Calculated properties

With r²SCAN, we obtain for interstitial carbon (C_{i}) diffusion in Pt (space group Fm-3m, cubic) (highest saddle point along the three-dimensional migration path, C with 4 Pt in its first coordination shell) (remark: run without spin, though r2SCAN would give the crystal moments) a minimum C-Pt distance of 1.87 Å, a distance from C to the nearest ideal Pt lattice site of 1.59 Å and a carbon hopping distance of 1.71 Å.